Calculated properties

Formula; System; Functional; Remark; Electron work function [eV]
HfSnS2Te2; two-dimensional crystal, +1.5% uniaxial strain in its plane, at right angles to a shortest lattice vector; DFT (PBE); doubtful; 5.30
SnCuO2; two-dimensional crystal, +1.5% uniaxial strain in its plane, at right angles to a shortest lattice vector; DFT (PBEsol); doubtful; 5.36
InSbTe3; two-dimensional crystal; BLYP; -; 4.79
WReS3Se; two-dimensional crystal, +3% uniaxial strain in its plane, at right angles to a shortest lattice vector; rev-vdW-DF2; doubtful; 4.70
RhO2; two-dimensional crystal; rVV10; -; 7.02
CoO2; two-dimensional crystal, +0.8% uniaxial strain in its plane, at right angles to a shortest lattice vector; DFT-LDA; -; 7.96
C; two-dimensional crystal; HSE03; doubtful; 4.27
Ta3Se4S2; two-dimensional crystal; DFT (PBEsol); -; 4.84